First-principles data

Crystal & Case & Functional & Remark & Isotropic ²⁹Si hyperfine coupling a [MHz] & Axial ²⁹Si hyperfine coupling b (A∥ = a + 2b) [MHz] \\
\hline
4H-SiC & Si$_{C}$-Mg$_{Si}$ associate, 4H polytype, charge +3, spin 1/2, on the quasi-cubic site of C and the quasi-cubic site of Si, about Cs symmetry, nucleus: Si with 4 C at 1.82 to 1.97 Å, 1 Mg at 2.39 Å and 3 Si at 2.45 to 2.49 Å, part of the defect, 4.29 Å from the atom with the most spin & DD-PBE0 on HSE06 geometries & the isotropic part lacks core polarization & 3.09 & 0.23 \\
Si-I & Sn$_{Si}$-Au$_{Si}$ associate, charge +1, spin 1, about C3v symmetry, nucleus: Si with 4 Si at 2.35 to 2.36 Å, 5.94 Å from the atom with the most spin, mean of 6 alike & DD-PBE0 on HSE06 geometries & the ground state is unsure; the isotropic part lacks core polarization & -7.01 & -2.20 \\
zinc blende SiGe & Zn$_{Si}$, an ordered alloy, charge 0, spin 1, about C3v symmetry, nucleus: Si with 4 Ge at 2.39 to 2.41 Å, 4.68 Å from the atom with the most spin, mean of 3 alike & r2SCAN on HSE06 geometries & probably depends on the cell's size; the isotropic part lacks core polarization & -2.73 & -1.06 \\
β-Si$_{3}$N$_{4}$ & Ti$_{Si}$-C$_{Si}$ associate, charge +1, spin 1/2, about C1 symmetry, nucleus: Si with 4 N at 1.72 to 1.73 Å, 1.72 Å from the atom with the most spin, the higher in isotropic coupling's size of 2 such & PBEsol on HSE06 geometries & the isotropic part lacks core polarization & 25.3 & 0.67 \\